Computed values

the reaction Al(CH3CH(CH2)CH3)(EtCp)* → Al(EtCp)* + CH3CH(CH2)CH3* on Al/Ni-terminated NiAl(110) was studied in RPBE//rev-vdW-DF2, where its activation energy from the adsorbed reactant equals 0.41 eV. Within rev-vdW-DF2, the dissociation of adsorbed CH3CHC(O)CHCHCHC into adsorbed CH2CHC(O)CHCHCHC and H on Rh(111) (remark: this method missed its lab check) is found to have an activation energy from the adsorbed reactant of 0.62 eV. Within RPBE//rev-vdW-DF2, the NH2NH* fragmentation step giving NH2* + NH* on an Ir(211) slab is found to have an activation energy from the adsorbed reactant of 0.44 eV. Within r2SCAN+rVV10//rev-vdW-DF2, the elementary step cyclo[C(C(CH2)2)CH(O)CHC(C)CHCH]* -> cyclo[C(C(CH)(CH2))CH(O)CHC(C)CHCH]* + H* on the Ru(0001) surface (remark: the same calculation in rev-vdW-DF2 missed its lab check) is found to have an activation energy from the adsorbed reactant of 0.97 eV.